Compound; Symmetry; Method; Work function Φ [eV]
half-Heusler LuPdBi(100) surface; F-43m, no. 216; r2SCAN+rVV10; 3.63